Computed values

## PdSe₂ [C2/c]
r²SCAN+rVV10 results
net magnetic moment μ: 0.00 Bohr magnetons per atom

## AsMnTc [P6̄2m]
r2SCAN meta-GGA results
degree of spin polarization of the current: 10 %
min. plasma freq. over all directions: 1.68 eV
intraband plasma frequency maximised over crystal directions: 2.85 eV
ρλ product: 27.0 10⁻¹⁶ Ω m²
ρ_0λ along the optimal transport axis: 16.0 10⁻¹⁶ Ω m²
worst-axis ρλ product: 41.0 10⁻¹⁶ Ω m²

## Ge₂H₂S₅ [P1̄]
r²SCAN+rVV10 results
net magnetic moment μ: 0.00 Bohr magnetons per atom

## BNaO₄Si [R3c]
r²SCAN+rVV10 results
frequency of the lowest Γ-point optical mode: 73 cm^-1
highest Γ-point phonon frequency including LO–TO splitting: 1185 cm^-1

## Al₃B₄N [R3m]
r2SCAN meta-GGA results
volume: 9.1 Å³/atom

## CsIO₃ [R3m], gap: HSE06, wavelength: 589, thickness: 500
r²SCAN+rVV10 results
calculated Kane energy at the minimum direct band gap: 3.62 eV

## Ge₂O₅Rb₂ [C2/c]
r²SCAN+rVV10 results
ρ: 4.17 g/cc
energy above the lowest-energy combination of other phases: 13 meV per atom
E_coh: 4.62 eV/atom

## InGaS2 [P63mc]
r²SCAN+rVV10 results
ρ: 4.32 g/cc
energy above the lowest-energy combination of other phases: 43 meV per atom
E_coh: 3.66 eV/atom

## Hf₂N₈ScTi₅ [I4/mmm]
GGA-PBEsol results
net magnetic moment μ: 0.00 Bohr magnetons per atom

## AlKTe₂ [I4̄2d]
a calculation of effective masses (r²SCAN on HSE06's structure, without spin-orbit coupling) results
smallest principal effective mass of holes: 0.46 m_0
maximum eigenvalue of the hole effective-mass tensor: 1.05 m_0
splitting between the top two valence bands at the VBM: 0.56 eV
minimum energy separation to the next conduction band for states near the CBM: 0.47 eV
smallest r²SCAN direct gap between the top two valence bands near the band edge: 0.48 eV

## CaAlSiO4(OH) [P212121]
r2SCAN meta-GGA results
remark: without LO-TO splitting
highest Γ-point phonon frequency: 2719 cm^-1

## InLi₂Ni [F4̄3m]
GGA-PBE results
formation enthalpy: -0.21 eV/atom

## MgMnSSe [P4/nmm]
HSE06 hybrid DFT results
calculated minimum direct band gap: 2.88 eV

## Ca2GaSiC6 [P3m1]
r2SCAN meta-GGA results
volume: 14.0 Å³/atom

## BaCaLu2F10 [I4/mmm]
r2SCAN meta-GGA results
static dielectric constant ε_0: 14.3

## As₂Cd [I4₁22]
r²SCAN with spin-orbit coupling results
valence-band-edge spin splitting calculated with r²SCAN: 5 meV
Rashba parameter at the VBM (r2SCAN): 0.35 eV Å
r2SCAN share of the spin texture along one axis near the VBM: 95 %
overall single-axis fraction of the VBM spin texture (r2SCAN): 95 %
r2SCAN spin splitting at the conduction band minimum: 0.000 meV